Computed values

With vdW-DF2, we obtain for ZnY2GeN4 (I-42m) a volume of 16.0 Å^3/atom.